{"compound": "Co3NiU4", "space_group": "P-4m2, #115", "method": "derived from the RPA on the volume (on r2SCAN's orbitals)", "density by the RPA [g/cm³]": 16.68}
{"compound": "AuCoO2", "space_group": "P63/mmc, #194", "method": "derived from the RPA on the volume (on r2SCAN's orbitals)", "density by the RPA [g/cm³]": 10.79}
{"compound": "BeO5Si2", "space_group": "Ccc2, #37", "method": "derived from the RPA on the volume (on r2SCAN's orbitals)", "density by the RPA [g/cm³]": 2.60}
{"compound": "CdHfLi2MgO5", "space_group": "Cm, #8", "method": "derived from the RPA on the volume (on r2SCAN's orbitals)", "density by the RPA [g/cm³]": 6.56}
{"compound": "Ca3MoO6", "space_group": "R-3", "method": "derived from the RPA on the volume (on r2SCAN's orbitals)", "density by the RPA [g/cm³]": 3.75}
{"compound": "orthorhombic GeMgN2", "method": "derived from the RPA on the volume (on r2SCAN's orbitals)", "density by the RPA [g/cm³]": 4.42, "observed": "density = 4.41 g/cm³ (X-ray density, X-ray powder diffraction)"}
{"compound": "BaNiH4", "space_group": "Cmcm", "method": "derived from the RPA on the volume (on r2SCAN's orbitals)", "density by the RPA [g/cm³]": 4.86}
{"compound": "Ir2MnSn", "space_group": "I4/mmm, #139", "method": "derived from the RPA on the volume (on r2SCAN's orbitals)", "density by the RPA [g/cm³]": 14.93}
{"compound": "B2O3-I", "method": "derived from the RPA on the volume (on r2SCAN's orbitals)", "density by the RPA [g/cm³]": 2.55, "observed": "density = 2.56 g/cm³ (B2O3-I (hexagonal))"}
{"compound": "maghrebite (MgAl2(AsO4)2(OH)2·8H2O)", "method": "derived from the RPA on the volume (on r2SCAN's orbitals)", "density by the RPA [g/cm³]": 2.52, "observed": "density = 2.46 g/cm³ (maghrebite, triclinic, X-ray density from cell)"}
{"compound": "H2Pd3", "space_group": "Immm, #71", "method": "derived from the RPA on the volume (on r2SCAN's orbitals)", "density by the RPA [g/cm³]": 10.84}
{"compound": "ZnSb2O6", "space_group": "P42/mnm", "method": "derived from the RPA on the volume (on r2SCAN's orbitals)", "density by the RPA [g/cm³]": 6.62, "observed": "density = 6.75 g/cm³ (tetragonal, C4 type)"}
{"compound": "MnCo2Sn3", "space_group": "Cmmm", "method": "derived from the RPA on the volume (on r2SCAN's orbitals)", "density by the RPA [g/cm³]": 8.34}